| Crystal | Space group | System | Functional | Result |
|---|---|---|---|---|
| CuRh2Al | Fm-3m | - | HSE | lowest ω$_{opt}$(Γ) (< 0 if imaginary) 192.9 cm⁻¹ |
| Y$_2$Sc$_2$CSb$_2$ | No. 139 | - | GGA-PBEsol | lowest ω$_{opt}$(Γ) (< 0 if imaginary) 83.18 cm⁻¹; phonon-limited basal-plane resistivity at room temperature 65.59 uOhm cm; phonon-limited resistivity along the c axis at room temperature 81.41 uOhm cm; electron-phonon coupling strength λ 0.469; mean free path of electrons at room temperature 2.719 nm |
| NbRhIr$_2$ | No. 123 | - | GGA-PBEsol | lowest ω$_{opt}$(Γ) (< 0 if imaginary) 140.4 cm⁻¹; phonon-limited basal-plane resistivity at room temperature 7.649 uOhm cm; phonon-limited resistivity along the c axis at room temperature 8.221 uOhm cm; electron-phonon coupling strength λ 0.229; mean free path of electrons at room temperature 16.73 nm |
| KRb3Sr4Bi4 | I4mm, No. 107 | - | HSE | lowest ω$_{opt}$(Γ) (< 0 if imaginary) 22.23 cm⁻¹ |
| TaP | I41md | -1.6% biaxial strain in the (001) plane | DFT-LDA | lowest ω$_{opt}$(Γ) (< 0 if imaginary) 146.9 cm⁻¹ |
| ZrNi$_2$P$_2$ | No. 139 | -0.5% (100) biaxial strain | GGA-PBEsol | lowest ω$_{opt}$(Γ) (< 0 if imaginary) 159.2 cm⁻¹ |
| Li2AgSn | F-43m | - | GGA-PBEsol | lowest ω$_{opt}$(Γ) (< 0 if imaginary) 127.0 cm⁻¹; electron-phonon coupling strength λ 0.338; mean free path of electrons at room temperature 14.63 nm |
| WMoSi$_2$C$_4$ | No. 156 | +2% strain along the [0001] axis, no transverse cell relaxation | GGA-PBEsol | lowest ω$_{opt}$(Γ) (< 0 if imaginary) 70.70 cm⁻¹ |
| Cd$_3$Zn$_3$SeTe$_5$ | No. 156 | P = 1.5 GPa | r²SCAN | lowest ω$_{opt}$(Γ) (< 0 if imaginary) 18.64 cm⁻¹ |
| NaAsCO | No. 148 | - | GGA-PBEsol | lowest ω$_{opt}$(Γ) (< 0 if imaginary) 47.62 cm⁻¹; mean high-frequency relative permittivity 3.890; n$_{avg}$ (long-wavelength limit, mean over directions) 1.972 |
| Ba$_3$SSe$_2$ | No. 164 | - | PET-MAD-S 1.6 (machine-learned potential) | lowest ω$_{opt}$(Γ) (< 0 if imaginary) 60.20 cm⁻¹; directionally averaged lattice thermal conductivity κ$_L$ at room temperature 4.721 W m⁻¹ K⁻¹; κ$_{lat}$ ⊥ c at room temperature 4.823 W m⁻¹ K⁻¹; c-axis phonon thermal conductivity κ$_{ph}$ at room temperature 4.518 W m⁻¹ K⁻¹; average κ$_L$ at room temperature (isotopically pure) 4.780 W m⁻¹ K⁻¹ |
| TiPtAu | No. 129 | - | r²SCAN | lowest ω$_{opt}$(Γ) (< 0 if imaginary) 62.99 cm⁻¹ |
| In$_3$Ga$_5$As$_8$ | No. 156 | - | GGA-PBEsol | lowest ω$_{opt}$(Γ) (< 0 if imaginary) 24.80 cm⁻¹; directionally averaged lattice thermal conductivity κ$_L$ at room temperature 12.00 W m⁻¹ K⁻¹; κ$_{lat}$ ⊥ c at room temperature 13.61 W m⁻¹ K⁻¹; c-axis phonon thermal conductivity κ$_{ph}$ at room temperature 8.777 W m⁻¹ K⁻¹; average κ$_L$ at room temperature (isotopically pure) 12.09 W m⁻¹ K⁻¹ |
| Cd2Zn3Se4Te | R3m | - | r²SCAN | lowest ω$_{opt}$(Γ) (< 0 if imaginary) 21.59 cm⁻¹ |
| AlB2P3 | P3m1 | -1.5% uniaxial strain along [0001] | r²SCAN | lowest ω$_{opt}$(Γ) (< 0 if imaginary) 120.2 cm⁻¹; directionally averaged lattice thermal conductivity κ$_L$ at room temperature 83.72 W m⁻¹ K⁻¹; κ$_{lat}$ ⊥ c at room temperature 94.79 W m⁻¹ K⁻¹; c-axis phonon thermal conductivity κ$_{ph}$ at room temperature 61.60 W m⁻¹ K⁻¹; average κ$_L$ at room temperature (isotopically pure) 85.98 W m⁻¹ K⁻¹ |
| WPt$_2$Cu | No. 123 | - | GGA-PBEsol | lowest ω$_{opt}$(Γ) (< 0 if imaginary) 101.0 cm⁻¹; phonon-limited basal-plane resistivity at room temperature 9.648 uOhm cm; phonon-limited resistivity along the c axis at room temperature 10.34 uOhm cm; electron-phonon coupling strength λ 0.298; mean free path of electrons at room temperature 13.24 nm |
| Ni$_3$Co$_4$Ge$_2$ | No. 164 | - | GGA-PBEsol | lowest ω$_{opt}$(Γ) (< 0 if imaginary) 80.50 cm⁻¹ |
| In$_2$MnZnF$_6$ | No. 225 | - | LDA+U | lowest ω$_{opt}$(Γ) (< 0 if imaginary) -39.11 cm⁻¹ |
| Mg$_2$La$_2$Pd | No. 139 | - | PET-OMAD-S (machine-learned potential) | lowest ω$_{opt}$(Γ) (< 0 if imaginary) 53.61 cm⁻¹ |
| Heusler CrFe2Ga | Fm-3m | - | PET-OMat-S (machine-learned potential) | lowest ω$_{opt}$(Γ) (< 0 if imaginary) 180.4 cm⁻¹ |
| LuAlO$_3$ | No. 74 | - | HSE | lowest ω$_{opt}$(Γ) (< 0 if imaginary) 78.98 cm⁻¹ |
| Y$_2$HfP$_3$ | No. 164 | - | GGA-PBEsol | lowest ω$_{opt}$(Γ) (< 0 if imaginary) 100.5 cm⁻¹; phonon-limited basal-plane resistivity at room temperature 18.01 uOhm cm; phonon-limited resistivity along the c axis at room temperature 28.45 uOhm cm; electron-phonon coupling strength λ 0.251; mean free path of electrons at room temperature 10.90 nm |
| K$_2$Li$_2$TiSe$_4$ | No. 21 | +2.25% shear, axes [100] and [001] | GGA-PBEsol | lowest ω$_{opt}$(Γ) (< 0 if imaginary) 29.09 cm⁻¹; mean high-frequency relative permittivity 4.499; n$_{avg}$ (long-wavelength limit, mean over directions) 2.121 |
| AgZrSe$_2$ | No. 164 | - | HSE | lowest ω$_{opt}$(Γ) (< 0 if imaginary) 51.36 cm⁻¹ |